{"formula": "AlIn2PAs2", "sg": "Imm2", "xc": "RPBE", "effective mass of electrons [m₀]": 0.05}
{"formula": "MoN", "sg": "P6_3mc", "xc": "GGA-PBE", "remark": "doubtful", "density of states N(E) averaged over approximately E_F ± 0.2 eV [states/eV per atom]": 0.749, "average v_F [10⁵ m/s]": 3.626}